First-principles data

F_i in low-density a-InGaZnO4 (ρ = 4.75 g/cm³), averaged across sites by r2SCAN (remark: a learned potential made the glass; not checked against measurements; a lower hop is often missed; one hop doesn't show how mobile it is) → minimum migration barrier for a single F hop in the -1 charge state 0.88 eV